First-principles data

| Compound | Case | Functional | Remark | Standard deviation of the site-dependent formation energy for the charge state q = 0 [eV] | Standard deviation of the site-dependent formation energy for the charge state q = -2 [eV] |
|---|---|---|---|---|---|
| interstitial O in amorphous InGaZnO4 | Fermi level at the conduction band minimum, against ½O2 | HSE06 hybrid DFT | a learned potential made the glass; not checked against measurements, and a related check on crystals missed | 0.20 | 0.31 |